Calculated properties

formula; symmetry; system; method; remark; result
rutile SnO₂; -; Ti at the Sn position, electrically neutral, 1x10^20 defects/cc; r2SCAN + T-matrix and Boltzmann transport; this method missed its lab check; "average phonon-defect scattering rate at 1.5 THz due to force-constant changes only 0.081 ns⁻¹; average phonon-defect scattering rate at 2 THz due to force-constant changes only 0.36 ns⁻¹; average phonon-defect scattering rate at 3 THz due to force-constant changes only 33 ns⁻¹; average phonon-defect scattering rate at 4 THz due to force-constant changes only 31 ns⁻¹; average phonon-defect scattering rate at 6 THz due to force-constant changes only 15 ns⁻¹; average phonon-defect scattering rate at 8 THz due to force-constant changes only 59 ns⁻¹"
gas-phase reaction B(NMe2)2 → B(NMe2) + NMe2; -; -; r2SCAN-D4//PBE0-D3(BJ); not checked against measurements; DH_298 (bond dissociation enthalpy) 335.5 kJ/mol
α-Al2O3; R-3c; Ge on Al's site, charge -2, spin 1/2, about C3 symmetry, nucleus: O with 3 Al at 1.80 to 1.88 Å and 1 Ge at 2.05 Å, 2.05 Å from the atom with the most spin, mean of 3 alike; DD-PBE0 on HSE06 geometries; this charge is never the stable one; "isotropic hyperfine parameter a for ¹⁷O 9.36 MHz; A_dip(¹⁷O) (A∥ = A_iso + 2A_dip) -3.53 MHz; ¹⁷O quadrupole coupling constant -2.49 MHz; integrated spin magnetization in the atom's Voronoi volume 0.022 electrons"
SiHCl₃ on fluorinated β-phase Ga₂O₃(010) with terminal and bridging F densities of 2.9 and 8.7 nm⁻²; -; adsorbed as the whole molecule, 0.73 per square nanometre; r2SCAN+rVV10; "not checked against measurements; the surface is metastable, as it has a lower form; at best metastable, as a reacted form is lower in r2SCAN+rVV10"; E_ads (negative for stable adsorption) -0.90 eV
the gas-phase reaction PhEt → cyclo[C(CHCH3)CHCHCHCHCH] + H; -; PhEt: ethylbenzene; ωB97M-V//PBE0-D3(BJ); not checked against measurements; reaction enthalpy Δ_rH at T = 298 K 365.8 kJ/mol
gas-phase dissociative electron attachment e⁻ + MoCp2(NH2)2 → MoCp(NH2)2 + Cp⁻; -; -; ωB97M-V//ωB97X-D3(BJ); "not checked against measurements; a ground state's spin is unsure"; thermodynamic threshold (T = 0 K) 0.53 eV
pristine Co(0001); -; "reaction MoO2Cl2 → MoOCl2* + O* at a full inhibitor layer of acetylacetone (enol) (bound by Hacac → C5H7O2* + ½ H2; 2.7 per nm²), less one molecule per cell,, 1.47 nm² supercell"; rev-vdW-DF2//r2SCAN+rVV10; not checked against measurements; ΔE, separated reactants → adsorbed products -1.48 eV
gaseous SiF3(OEt); -; name: ethoxytrifluorosilane; ωB97M-V//ωB97X-D3(BJ); -; energy of the relaxed cation relative to the cation at the neutral geometry -0.81 eV